Q: What does DFT-r2SCAN give for a Zn-for-Cu substitution in CuRbO in I4/mmm, tetragonal (1 in 12)?
A: The length of lattice vector a is 9.541 Å, the c is 5.829 Å, the ⟨d⟩ from the doped site to its 2 NNs is 1.841 Å and the change in cell volume per atom is 1.482 %.